With DFT (LDA), we obtain for CoNiSi4 in C2/m a density of states within about 0.4 eV of the Fermi level of 0.179 states/eV per atom.
With GLLB-SC, we obtain for a slab cut parallel to the (110) plane of zinc(II) oxide (~10 Å thick) a calculated smallest direct gap of 2.766 eV.
With DFT-PBE, we obtain for the (100) surface of ZnSnO3 in C2/m (19.0 Å film) an electron affinity of 5.51 eV.
Calculations on the (010) face of orthorhombic disilicon dinitride oxide in Cmc2<sub>1</sub>, no. 36 (film 8.2 angstroms in thickness) with DFT-PBEsol yield a calculated smallest direct gap of 3.268 eV.
With DFT (r2SCAN), we obtain for a Hf-for-Ti substitution (Hf<sub>Ti</sub>) in tetragonal Ti<sub>2</sub>Cu in I4/mmm, no. 139 (1 out of 18) a substitution energy of 0.08 eV.
Calculations on the (0001) face of corundum-type indium sesquioxide (film 9.8 angstroms in thickness) with HSE06@PBE yield an ionization energy of 7.57 eV. In the lab, In2O3 (Ia-3) shows an ionisation energy of 8.15 eV.
With DFT-PBEsol, we obtain for the (100) face of orthorhombic BAl<sub>2</sub>As<sub>2</sub>Sb in Imm2, no. 44 (film 7.8 angstroms in thickness) an electron affinity of 4.58 eV.
Calculations on a Ga-for-Co substitution (Ga<sub>Co</sub>) in rhombohedral CoAgAl<sub>4</sub> in R-3m, no. 166 (1 out of 4) with DFT-PBE yield a lattice constant a of 4.180 Å, a lattice constant c of 20.78 Å, a mean distance from the doped site to its 8 nearest neighbours of 2.642 Å and a change in volume per atom of 2.441 %.
Calculations on O substituting for N (site 4 of 4) in alpha-Si3N4 in P31c (1 in 16) with DFT-PBE (remark: doubtful: it includes the strain energy of another functional's geometry) yield a substitution energy of 1.30 eV.
Calculations on L12 Pd<sub>3</sub>Pt with DFT-PBE (remark: doubtful: it includes the strain energy of another functional's geometry) yield an energy of mixing from Pt and Pd in the Fm-3m structure of -12.38 meV/atom.
With DFT (LDA), we obtain for the (100) surface of In3GaTe4 in I-42m (8.3 Å film) an ionization energy of 5.12 eV.
With HSE06+D3(BJ), we obtain for the (001) surface of WMo2Si6 in C222 (6.6 Å film) a work function of 4.26 eV.
Calculations on a 2D form of Bi<sub>2</sub>InSbTe<sub>6</sub> with HSE03 (remark: doubtful) yield an ionization energy of 5.55 eV.
Calculations on a neutral vacant Se site (Va<sub>Se</sub>) (next to 3 Nb) in trigonal WNbS<sub>2</sub>Se<sub>2</sub> in P3m1, no. 156 (24-atom supercell, referenced to the pure elements) with optB86b-vdW (remark: doubtful: it includes the strain energy of another functional's geometry) yield a formation energy of 2.14 eV.
Calculations on triclinic In<sub>5</sub>AlPSb<sub>5</sub> in P1, no. 1 with DFT (LDA) yield a lattice constant a of 4.452 Å, a lattice constant b of 8.914 Å, a lattice constant c of 9.969 Å, a density of 5.489 g/cm³, a mean distance to the nearest neighbour of 2.667 Å and a mean distance from P to its 4 nearest neighbours of 2.592 Å.
Calculations on a 2D form of ordered PtSe<sub>0.25</sub>S<sub>1.75</sub> with LAK (remark: doubtful) yield an electron affinity of 4.71 eV.
Calculations on the (11-20) face of trigonal InGaAlP<sub>3</sub> in P3m1, no. 156 (film 4.0 angstroms in thickness) with DFT-PBE (remark: doubtful: it includes the strain energy of another functional's geometry) yield a surface energy of 0.56 J/m2.
With PET-MAD-S 1.6 (machine-learned potential), we obtain for a sheet of InGaTeSe a mean in-plane Young's modulus of the sheet of 52.27 N/m and an energy of mixing from InGaSe2 and InGaTe2 as such sheets of 9.688 meV/atom.
Calculations on a 2D form of Bi<sub>2</sub>Te<sub>2</sub>Se with rSCAN yield an ionization energy of 5.75 eV.
Calculations on trigonal ScInAl<sub>2</sub>O<sub>6</sub> in P-3m1, no. 164 with DFT-PBEsol yield a volume of 10.6 Å³/atom.
With DFT-PBEsol, we obtain for tetragonal RuCuAl<sub>4</sub> in I422, no. 97 a density of states within about 0.2 eV of the Fermi level of 0.499 states/eV per atom.
With r2SCAN+D4, we obtain for Zn6SeS2Te3 in P31m (remark: doubtful: it includes the strain energy of another functional's geometry) an energy of mixing from Zn2SeTe and Zn2STe in the P3m1 structure of -1.312 meV/atom.
With DFT-PBE, we obtain for rhombohedral Ge<sub>3</sub>C in R3m, no. 160 a density of states within about 0.2 eV of the Fermi level of 0.153 states/eV per atom.
With PW91, we obtain for the (001) face of rutile hafnium dioxide (film 8.1 angstroms in thickness) a calculated band gap of 3.15 eV. Measurements on bulk HfO2 (phase not stated) find a band gap of 5.6 eV.